## rhombohedral SrNiPt2Ga4 in R-3m, #166
r²SCAN results
quadrupole coupling size (Ni): 2.12 MHz
highest NQR line (Ni): 1.06 MHz